{"formula": "tetragonal Al₂GaN₄Sc", "sg": "P-42m", "case": "uniaxial [001] strain of -1.5%", "xc": "HSE06+BSE", "n at 589 nm including e–h interaction": 2.434}
{"formula": "post-perovskite GeMgO₃", "experimental value": "GeMgO3 (phase not stated): refractive index 1.755 (at 589 nm, middle principal value)", "xc": "HSE06+BSE", "n at 589 nm including e–h interaction": 1.984}